Formula; Symmetry; System; Method; Remark; Result
Co; P63/mmc, hexagonal; step running along the [0001] direction on the (10-10) facet, average over 7-fold coordinated Co atoms (cutoff 2.92 Å) on the unreconstructed (2-1-10) vicinal surface, monolayer-high steps, 3.7 Å wide terraces with closely spaced top two planes, PBEsol minimum-energy edge termination with 7-fold coordinated Co as its least coordinated atom; GGA-PBEsol; -; "outward relaxation perpendicular to the vicinal surface relative to the bulk-terminated position -0.08 Å; average bond length change relative to bulk -2.2 %; occupied d-band center relative to the Fermi level -2.19 eV; on-site magnetic moment m 1.88 μ_B"
HfC; Fm-3m; (110) surface, 16.4 Å slab, relaxed in the 1×1 cell, cut between atomic planes 1.64 Å apart, with Hf and C outermost on both sides, for the Hf atom 1.55 Å below the outermost atom; r²SCAN; -; "vertical shift from the bulk lattice site (positive towards the vacuum) 0.04 Å; lateral displacement relative to the bulk-terminated position 0.00 Å; net Bader charge 1.99 e; minimum Hf-C distance 2.256 Å"
NiSi; Pnma; (110) surface, MnP-type structure, axes b < a < c, 16.8 Å slab, relaxed in the 1×1 cell, a corrugated cut whose sides interlock by 0.40 Å, with Si outermost on both sides, for the Si atom 1.07 Å below the outermost atom; r²SCAN; -; "vertical shift from the bulk lattice site (positive towards the vacuum) 0.03 Å; lateral displacement relative to the bulk-terminated position 0.17 Å; net Bader charge 0.66 e; minimum Si-Ni distance 2.197 Å"
PbTe; Fm-3m, cubic; (111)-oriented surface, Pb termination, Te site 1.53 Å deeper than the outermost atom, 18.9 Å slab with Te-terminated back face, cleaved at a 1.89 Å interplanar gap, geometry optimized with 1×1 periodicity; r²SCAN; may depend on the slab's thickness; "vertical shift from the bulk lattice site (positive towards the vacuum) 0.64 Å; lateral displacement relative to the bulk-terminated position 0.00 Å; net Bader charge -0.66 e; minimum Te-Pb distance 3.074 Å"